Calculated properties

hexagonal Nb2Mn3Ge [No. 194] | r²SCAN (remark: doubtful) | single-crystal elastic constant C44: 74.40 GPa | isotropic Poisson ratio (VRH): 0.194
tetragonal Y2Pd2Al [No. 127] | GGA-PBEsol | density of electronic states g(E) within roughly 0.4 eV on either side of the Fermi level: 0.659 states/eV per atom
monoclinic Mo4SSe2Te5 [No. 8], As-on-Se substitution (site 2 of 2), 1 in 4 | rVV10 | substitution energy E_sub: 1.13 eV
monoclinic Sr3Rh4Zn2 [No. 12] | GGA-PBEsol | density of electronic states g(E) within roughly 0.2 eV on either side of the Fermi level: 0.871 states/eV per atom | Hill shear modulus: 32.90 GPa | Hill-averaged Young's modulus: 86.54 GPa | isotropic Poisson ratio (VRH): 0.315 | longitudinal wave velocity of the polycrystalline aggregate: 4.218 km/s | polycrystalline transverse sound velocity: 2.190 km/s
rhombohedral SnGe [No. 166], Al-on-Sn substitution (next to 4 Ge), 1 in 16 | GGA-PBEsol | density of electronic states g(E) within roughly 0.4 eV on either side of the Fermi level: 0.129 states/eV per atom
K4ThO4 [C2/m] | GGA-PBEsol | formation energy from the elements: -2.09 eV atom⁻¹
Ga5AlP5Sb [Pmm2] | GGA-PBEsol | K_0: 78 GPa
TlHfS2F [P21/m], (010) surface, 3.6 Å film | HSE12 (remark: doubtful: it includes the strain energy of another functional's geometry) | specific surface energy: 0.33 J m⁻²
tetragonal Ti2Ni2Sn [No. 136] | optPBE-vdW | density of electronic states g(E) within roughly 0.4 eV on either side of the Fermi level: 0.644 states/eV per atom
orthorhombic Ba5Sr3Ca2Zn2 [No. 44] | r²SCAN | calculated density: 3.322 g/cm3 | average nearest-neighbor distance ⟨d_NN⟩: 3.820 Å | lattice parameter a: 5.875 Å | lattice constant b: 5.901 Å | unit cell dimension c: 33.46 Å | average nearest-neighbor distance around Ba (CN = 5): 3.805 Å
rhombohedral MnRuFeAl [No. 160], neutral Fe monovacancy, 32-atom cell | GGA-PBEsol (remark: doubtful: the average over energy may be far from the value at the Fermi level itself, and can even change the other way) | density of electronic states g(E) within roughly 0.4 eV on either side of the Fermi level: 0.769 states/eV per atom
monoclinic In4GaAs3Sb2 [No. 8], neutral Sb monovacancy (next to 1 Ga and 3 In), 30-atom cell, from the pure elements | GGA-PBEsol | E_f: 1.64 eV
AlB2P2As, (100) surface slab, about 9 Å thick (on the ordered crystal's own axes), with N for the outermost As | mTASK | electron work function: 4.36 eV
monoclinic La4IrSe2S [No. 10], neutral Se antisite on the S site, 32-atom cell, from the pure elements | r²SCAN | E_f: 0.40 eV
Co8B3C [C2/m] | r²SCAN | volume: 9.1 Å^3/atom
BaPtAuBi2, (100) film, about 10 Å thick (on the ordered crystal's own axes), with As for the outermost Bi | GGA-PBEsol | electron work function: 3.72 eV
monoclinic TiPt4Pd3Si8 [No. 6], Ru-on-Pt substitution (site 3 of 4), 1 in 8 | r²SCAN | lattice parameter a: 5.560 Å | lattice constant b: 3.488 Å | unit cell dimension c: 12.37 Å | doped-site bond distance d_avg, averaged over the 10 nearest neighbours: 2.667 Å | ΔV_atom/V_atom: -0.683 %
monoclinic Sn4Ge3Si5 [No. 6], neutral Si self-interstitial, 24-atom cell, from the pure elements | GGA-PBEsol | E_f: 2.21 eV
LaYAgAl [P4mm], (110) surface, 7.6 Å film | LDA | density of electronic states g(E) within roughly 0.2 eV on either side of the Fermi level: 1.075 states/eV per atom
InGa2As2Sb [I-4m2], (100) surface, 10.5 Å film | GGA-PBEsol | calculated VBM–CBM gap: 0.42 eV
hexagonal MgTi4InN2 [No. 187], O-on-N substitution, 1 in 8 | GGA-PBEsol | density of electronic states g(E) within roughly 0.4 eV on either side of the Fermi level: 0.585 states/eV per atom
orthorhombic YbCoNiSi2 [No. 22] | r²SCAN (remark: 4f moments left out) | spin polarization near the Fermi level: 14.38 % | largest atomic spin magnetic moment: 0.867 μB
triclinic In5Ga3Se7S [No. 1], neutral Se self-interstitial, 32-atom cell, from the pure elements | r2SCAN+rVV10 (remark: doubtful: it includes the strain energy of another functional's geometry) | E_f: 1.99 eV
triclinic Mg9LaRh3 [No. 2], neutral Rh monovacancy (next to 10 Mg), 26-atom cell, from the pure elements | HSE06 (remark: doubtful: it includes the strain energy of another functional's geometry) | E_f: 2.19 eV
tetragonal LaNiGe [No. 129], neutral La self-interstitial, 24-atom cell, from the pure elements | GGA-PBEsol | E_f: 2.24 eV
orthorhombic Sc5SbBi4 [No. 71], neutral Cu interstitial, 30-atom cell, from the pure elements | r2SCAN+SOC (remark: doubtful: it includes the strain energy of another functional's geometry) | E_f: 0.59 eV
monoclinic La3Ag4Sn2Ge2(110) slab [No. 12], 6.5 Å film | GGA-PBEsol | electron work function: 3.35 eV
monoclinic wolframite-type CuWO4(010) slab [No. 13], 5.5 Å film | GGA-PBEsol (remark: not the ground state) | total magnetic moment per atom: 0.16 μB/atom
rhombohedral Ga2Al3(10-11) slab [No. 166], 7.5 Å film | vdW-DF-C09 | electron work function: 4.11 eV
ZrSnO4 [C2/c], (001) surface, 3.8 Å film | HISS | calculated VBM–CBM gap: 5.10 eV
rhombohedral AcOH [No. 166], neutral Ac monovacancy, 24-atom cell, from the pure elements | HSE06 (remark: doubtful: it includes the strain energy of another functional's geometry) | E_f: 13.16 eV
hexagonal InGaS2 [No. 186], atomically thin sheet, 3 layers | vdW-DF-cx | harmonic mean of the directional hole effective masses: 4.133 m₀